DFT results

* BaLaCuO4 [P4/nmm]: DFT (r2SCAN) mass per unit volume 6.46 g/cm3, signed distance to the hull of all other phases (positive above) 48 meV/atom, cohesive energy 5.44 eV per atom, total density of states (TDOS) at EF 0.08 per eV per atom
* Ir(111) at +1.8% strain, 180 °C: VASP (RPBE) εd − EF -2.04 eV, lowest ΔE for place exchange with the second layer 0.00 eV, adsorption energy of CO -1.66 eV, metal–adsorbate stretching frequency of CO adsorbed atop 512 1/cm, wavenumber of the C–O stretching vibration of CO adsorbed atop 2056 1/cm